## hydroxylated wurtzite ZnO(0001) with 5.6 bridging OH per nm², etch step *Zn + *OH + HF(g) + H2O(g) → *Zn-F + H2O(g) + H2O(g) (HF turning OH into H2O, with H2O as the proton's relay), simulation cell of 1.08 nm²
r2SCAN+rVV10 results
remark: other bonds change too; the polar slab has an unscreened field; the saddle covers only a later part of the step
Zn-F distance at the transition state (a bond that the reaction forms): 2.20 Å
O···H distance in the TS, shorter of the two bonds that form: 0.98 Å
O···H distance in the TS, longer of the two bonds that form: 0.98 Å
fluorine–hydrogen separation in the transition state for the bond that breaks: 1.82 Å
oxygen–hydrogen separation in the transition state for the bond that breaks: 1.84 Å
O-Zn distance at the transition state (a bond that the reaction breaks, shortest of 3): 2.07 Å